First-principles data

Within hybrid DFT (HSE06), Ag2FeCuAs2O8 (P-4, tetragonal) (remark: doubtful: it relaxed to a cell whose proportions differ from the given one's by over 8%) is found to have an energy of formation of -1.03 eV per atom. Within SevenNet-0 (machine-learned potential), PtCo3Si8 (Cmmm) is found to have an energy of formation of -0.47 eV per atom. Within DFT (PBEsol), Zr6GeSb2 (P-62m, hexagonal) (42% unlike-species pairs, P-62m ordering) is found to have an energy of formation of -0.70 eV per atom. Within DFT (r2SCAN), CoCuP (F-43m, cubic) is found to have an energy of formation of -0.17 eV per atom. NdAgIn3 (I4mm, tetragonal) was studied in mBEEF (remark: doubtful: it includes the strain energy of another functional's geometry), where its energy of formation equals -0.45 eV per atom. Within DFT-LDA, CdMg2ZnS4 (P3m1, trigonal) is found to have an energy of formation of -1.14 eV per atom. Within DFT (PBEsol), Cr3Rh7 (C2/m, monoclinic) (remark: not the ground state) is found to have an energy of formation of -0.08 eV per atom. Ti2TaW6 (C2/m) was studied in r2SCAN-L (remark: doubtful: it includes the strain energy of another functional's geometry), where its energy of formation equals -0.06 eV per atom. Within rMS-RPBEl, Cs2Sr2PAs (P4mm, tetragonal) is found to have an energy of formation of -0.77 eV per atom. Within DFT (r2SCAN), Ga4AlAs5 (I-4, tetragonal) is found to have an energy of formation of -0.49 eV per atom. Ti3Nb3CN5 (P3m1) was studied in MACE-MPA-0 (machine-learned potential), where its energy of formation equals -1.26 eV per atom. Within RPA@r2SCAN, AlCoF6 (R-3, rhombohedral) is found to have an energy of formation of -2.88 eV per atom. Within DFT (PBEsol), spinel CoCr2O4 (Fd-3m, cubic) (remark: not the ground state) is found to have an energy of formation of -1.61 eV per atom. In experiments on it, the formation enthalpy is -1432.2 kJ/mol (spinel, 298 K). Within DFT (PBEsol), NbVS5 (P4/nmm, tetragonal) is found to have an energy of formation of -0.55 eV per atom. Cu3SbTe4 (Pmm2, orthorhombic) (ordered, space group Amm2) was studied in hybrid DFT (HSE06) (remark: doubtful: it includes the strain energy of another functional's geometry), where its energy of formation equals -0.07 eV per atom. Within vdW-DF-cx, Ti4IrAu (P4/mmm, tetragonal) (remark: doubtful: it includes the strain energy of another functional's geometry) is found to have an energy of formation of -0.54 eV per atom.